Simulation summary

We ran r2SCAN+rVV10 on orthorhombic Ba2CdAs2 [Ibam] and found that its density is 5.52 g/cm³, its energy above competing phases is 36 meV/atom and its cohesive energy is 3.51 eV/atom.
We ran r2SCAN on the orthorhombic Hg2CdSeS2 (1 0 0) surface [Cmc2_1] and found that its surface energy is 0.17 J/m2.
We ran PBEsol on the orthorhombic Zr2TiN3 (0 1 0) surface [Immm] and found that its surface energy is 1.52 J/m2.
When monoclinic ZnFeGe2O6 [C2/c] is calculated with HSE06, the largest atomic moment is 3.50 μB, the magnetisation is 0.00 T and the lead of parallel spins over the best other order is -1 meV per magnetic atom.
When orthorhombic Cs2K5Au3 [Cmc2_1] is calculated with r2SCAN, the bulk modulus is 8 GPa.
We ran r2SCAN on LaAu4Zn2 [I4/mmm] and found that its shear modulus is 26 GPa and its Young's modulus is 73 GPa.
When tetragonal Ta2Cu [I4/mmm] is calculated with r2SCAN, the theoretical band gap is 0.00 eV.
When trigonal MgBe2N2 [P-3m1] is calculated with r2SCAN, the electronic permittivity by r2SCAN is 4.37.